Computed values

At the HSE06 on r2SCAN geometries level, InAlP2 (space group P-4m2) with 12.5% of the In atoms replaced by Zn (1.4×10²¹ cm⁻³) (ordered alloy phase, periodic dopants in the neutral charge state, undoped r2SCAN lattice vectors, spin-orbit effects omitted) (remark: not checked against measurements) shows a hole Fermi energy measured down from the top of the valence band of 0.301 eV and a distance of the Fermi level below the bottom of the conduction band of 2.533 eV. At the r²SCAN level, heavily silicon-doped GaP (F-43m, 1.5×10²¹ dopant atoms/cm³ on 6.25% of the phosphorus sites) (periodic neutral impurities, r2SCAN lattice of the undoped host, spin-orbit coupling neglected) (remark: not checked against measurements) shows a hole Fermi energy measured down from the top of the valence band of 0.285 eV and a distance of the Fermi level below the bottom of the conduction band of 1.942 eV. At the TASK on r2SCAN geometries level, heavily doped Ge (Fd-3m) with Zn substituting for 0.781% of the host atoms (3.4×10²⁰ cm⁻³) (neutral dopants in a periodic supercell, undoped r2SCAN lattice parameters, without SOC, CBM taken at L) (remark: not checked against measurements) shows a hole Fermi energy measured down from the top of the valence band of 0.318 eV and a distance of the Fermi level below the bottom of the conduction band of 1.006 eV. According to r2SCAN on r2SCAN+rVV10 geometries, γ-InSe (R3m) with P on 3.12% of the Se sites (5.3×10²⁰ cm⁻³) (bulk layered crystal, periodic array of neutral dopants, site beside 3 In (in its layer's lower half, along z), at the undoped r2SCAN+rVV10 lattice, site symmetry 3m, no spin-orbit coupling) (remark: not checked against measurements; another form is close in energy, and other methods may prefer it) has a hole Fermi energy measured down from the top of the valence band of 0.279 eV and a distance of the Fermi level below the bottom of the conduction band of 1.017 eV.